Calculated properties

DFT-r2SCAN predicts that Hf$_{3}$FeCo$_{2}$N in Fd-3m has a shear modulus μ of 113 GPa and an E-modulus of 282 GPa.
PET-MAD, harmonic, on a structure that the potential relaxed and DFT didn't gives Cu3CdSbS5 in P-4 a wavenumber of the lowest-lying q = 0 optical phonon computed with an ML potential (negative for an unstable mode) of 16 cm^-1, a MLIP highest zone-center phonon frequency without the non-analytical correction of 330 cm^-1, a MLIP-predicted frequency of the softest cell-doubling mode (negative for an unstable mode) of 8 cm^-1, a MLIP minimum phonon frequency ω$_{min}$ (negative if imaginary, otherwise 0) of 0 cm^-1, a highest phonon wavenumber calculated with a machine-learning force field of 333 cm^-1 and a ⟨ω$_{ph}$⟩ (ML potential) of 182 cm^-1.
DFT-r2SCAN predicts that Cr4InGeC2 in P63/mmc has a density of 6.79 g/cm3, a cohesive energy of the solid of 4.44 eV atom⁻¹ and a density of states at the Fermi level of 0.443 per eV per atom.
DFT-r2SCAN predicts that Mn$_{2}$ZnAl$_{3}$ in Pmma has a density of 4.98 g/cm3, a ΔE vs. competing phases of 86 meV/atom, a cohesive energy of the solid of 3.28 eV atom⁻¹ and a density of states at the Fermi level of 0.42 per eV per atom.
r2SCAN+U gives LaCo$_{2}$F$_{7}$ in Cm a heat of formation of -3.1 eV atom⁻¹.
r2SCAN+U+rVV10 predicts that MoF$_{5}$ (molybdenum(V) fluoride) in C2/m has a bulk modulus K of 18 GPa.
r2SCAN+U+rVV10 predicts that MoSeF$_{7}$ in P2$_{1}$/c has a volume of 15 A^3/atom.
DFT-r2SCAN gives the (201) surface of Au2Ga3Al in C2221 a surface energy σ of 0.9 J/m².
DFT-r2SCAN gives Be$_{3}$SiB$_{2}$ in Pnma a shear modulus μ of 183 GPa and an E-modulus of 398 GPa.
DFT-r2SCAN predicts that SrTiO$_{2}$(TeO$_{3}$) in P-1 has a density of 4.34 g/cm3, a ΔE vs. competing phases of 16 meV/atom and a cohesive energy of the solid of 5.43 eV atom⁻¹.
DFT-r2SCAN gives Nb$_{8}$Ge in Fmmm a magnetic moment per atom of 0.0 μB per atom.
DFT-r2SCAN gives CuNiF$_{8}$ in P2/c a shear modulus μ of 16 GPa and an E-modulus of 41 GPa.
DFT-r2SCAN gives Sr4O3 in P4/nmm a largest local moment of 0.07 μ_B, a magnetisation μ$_{0M}$ of 0.00 T, a spin polarization ratio at the Fermi energy (absolute value) of 24 % and an energy by which FM order is favored over the best competing order of 8 meV per magnetic atom.
DFT-HSE06 gives Gd$_{3}$Al$_{5}$O$_{12}$ (gadolinium aluminium garnet) in P-3m1 a largest local moment of 6.84 μ_B, a magnetisation μ$_{0M}$ of 0.00 T and an energy by which FM order is favored over the best competing order of -4 meV per magnetic atom.
DFT-r2SCAN gives the (010) surface plane of CuBSeS in Cc an ionization energy of 5.3 eV.
DFT-r2SCAN gives anatase-type tin(IV) oxide a magnetic moment per atom of 0.0 μB per atom.
DFT-PBEsol gives the (10-12) surface of Nb4Mn6NiBe in P-3m1 (no spin) a surface energy σ of 3.4 J/m².
DFT-r2SCAN gives CoS (cobaltous sulfide) in P6$_{3}$mc a heat of formation of -0.5 eV atom⁻¹. Experiment gives CoS (P63/mmc) a formation enthalpy of -82.8 kJ/mol.
DFT-HSE06 predicts that MnAl(AsO$_{4}$)$_{2}$ in C2 has a calculated E$_{g}$ of 3.7 eV.
r2SCAN+rVV10 predicts that YCu$_{3}$Sb$_{3}$ in P4/nmm has a heat of formation of -0.2 eV atom⁻¹.
r2SCAN+U gives Fe3ScO6 in Ia-3 a density of 4.74 g/cm3 and a ΔE vs. competing phases of 50 meV/atom.
DFT-r2SCAN gives AuTaO4 in P2/c a volume of 13 A^3/atom.
the RPA on the volume (on r2SCAN's orbitals) predicts that K$_{3}$BSe$_{3}$ in P2$_{1}$/m has an equilibrium volume V$_{0}$ within the random phase approximation (RPA) of 29.49 A^3/atom.
DFT-r2SCAN gives Y3WN5 in Pnma a calculated minimum direct band gap of 2.16 eV.
r2SCAN+rVV10 predicts that ZnInPTe in Pmn2$_{1}$ has a shear modulus μ of 29 GPa and an E-modulus of 75 GPa.
DFT-r2SCAN predicts that Hf$_{3}$ZrCrFeAl$_{6}$ in P3m1 has a shear modulus μ of 94 GPa and an E-modulus of 224 GPa.
DFT-r2SCAN gives Fe$_{3}$Rh$_{4}$ in R-3 a density of 10.13 g/cm3, a ΔE vs. competing phases of 35 meV/atom, a cohesive energy of the solid of 5.28 eV atom⁻¹ and a density of states at the Fermi level of 0.51 per eV per atom.
DFT-r2SCAN predicts that Sc$_{4}$V$_{4}$SnGe$_{3}$ in Amm2 (remark: the magnetic order is undecided) has a largest local moment of 0.19 μ_B, a magnetisation μ$_{0M}$ of 0.00 T, a spin polarization ratio at the Fermi energy (absolute value) of 0.00 % and an energy by which FM order is favored over the best competing order of -3.3 meV per magnetic atom.
r2SCAN+U gives Mg$_{11}$V$_{5}$O$_{16}$ in R-3m a heat of formation of -2.8 eV atom⁻¹.
the RPA on the bulk modulus (on r2SCAN's orbitals) gives AgAu$_{6}$Zn$_{2}$Al in P4/mmm a RPA bulk modulus of 151 GPa.
DFT-r2SCAN gives Sr3ZrO5 in C2 a calculated E$_{g}$ of 4.0 eV.
r2SCAN+rVV10 predicts that TiCuSb in F-43m has a magnetic moment per atom of 0.0 μB per atom.